Computed values

Compound & Symmetry & Case & Method & Remark & Result \\
\hline
Hf2Ag & I4/mmm, #139 & - & the bands' velocities (r2SCAN, with PBEsol's spin-orbit correction) & - & plasma frequency ωp (r²SCAN, with any spin-orbit correction) 3.51 eV \\
Cu2ZnSiTeSe3 & Cm, #8 & - & DFT-HSE06 & - & cell volume per atom 22.8 Å³/atom \\
Mg2In7(2-1-12) surface & P-31m, #162 & - & DFT-r2SCAN & - & work function φ 3.93 eV \\
Rh3P2 & P-4m2, #115 & - & r2SCAN+rVV10, for the best-conducting or the mean polarisation & above a zero of ε1 at 1.02 eV that is too damped to count & lowest plasmon energy (best-conducting or mean polarization) 21.45 eV \\
CuCd2BSe4 & I-4, #82 & temperature: 300 & DFT-r2SCAN & - & lattice thermal conductivity κL in the c direction at 300 K from the phonon BTE with the r2SCAN functional 2.47 W/m·K \\
Ti5Nb3 & Pmm2, #25 & - & DFT-r2SCAN & - & computed band gap 0.00 eV \\
ZnSc2O2 & I4/mmm & - & anisotropic Eliashberg theory in r2SCAN & - & anisotropic Eliashberg Tc (r2SCAN, with any spin-orbit correction) 0.0 K \\
erbium hafnate & Fd-3m, #227 & - & DFT-HSE06 & 4f levels left out & computed band gap 4.44 eV \\